First-principles data

Task: estimate the DFT-r2SCAN result for V6GaAl5 [Immm, No. 71].
Answer: formation energy from the elements -0.31 eV per atom

Task: estimate the DFT-r2SCAN result for Ca2MgPt2 [C2/c].
Answer: formation energy from the elements -0.93 eV per atom

Q: What does DFT-r2SCAN give for Mg4Ni3Rh [R-3m, No. 166]?
A: The formation energy from the elements is -0.21 eV per atom.

Q: What does DFT-r2SCAN give for WPd4Pt [P2/m, No. 10]?
A: The formation energy from the elements is -0.09 eV per atom.

Task: estimate the DFT-r2SCAN result for Sm3Re2O9 [P-1].
Answer: formation energy from the elements -2.87 eV per atom

Task: estimate the DFT-r2SCAN result for SmMgIn [P-62m, No. 189].
Answer: formation energy from the elements -0.54 eV per atom

Q: What does r²SCAN+rVV10 give for C13H17NO4S [P21]?
A: The formation energy from the elements is -0.23 eV per atom.

Q: What does DFT-r2SCAN give for Ca2MgPt2Ge3 [Cm, No. 8]?
A: The formation energy from the elements is -0.77 eV per atom.